compound & theory & remark & highest occupied level vs. bulk VBM [eV] & lowest unoccupied state energy referenced to the bulk conduction-band minimum [eV] \\
\hline
(-211) twin boundary in monoclinic ZrO$_2$ & DFT-r2SCAN & from thin grains and few k-points, so it can be tenths of an eV off; the two grains' band edges are offset, which narrows the gap; a lower structure may exist & 0.03 & 0.08 \\
diamond-cubic Ge Σ17 (223)/[1-10] symmetric tilt GB & DFT-r2SCAN & from thin grains and few k-points, so it can be tenths of an eV off; a lower structure may exist; may depend on the cell's size & -0.21 & -0.10 \\
diamond-cubic Si Σ17 (223)/[1-10] symmetric tilt GB & DFT-r2SCAN & from thin grains and few k-points, so it can be tenths of an eV off; a lower structure may exist; may depend on the cell's size & -0.13 & 0.06 \\
diamond-cubic C Σ17 (530)/[001] symmetric tilt GB & DFT-PBEsol & from thin grains and few k-points, so it can be tenths of an eV off & -0.16 & -0.67 \\
symmetric (302)[010] tilt boundary of a rutile SnO$_2$ bicrystal & DFT-PBEsol & from thin grains and few k-points, so it can be tenths of an eV off; a lower structure may exist & 0.02 & -0.01 \\
the Σ9 (114)[1-10] symmetric tilt grain boundary in rock-salt MgO & DFT-PBEsol & from thin grains and few k-points, so it can be tenths of an eV off & 0.54 & -1.33 \\
(130) twin boundary in monoclinic HfO$_2$ & DFT-PBEsol & from thin grains and few k-points, so it can be tenths of an eV off; a lower structure may exist & 0.17 & 0.12 \\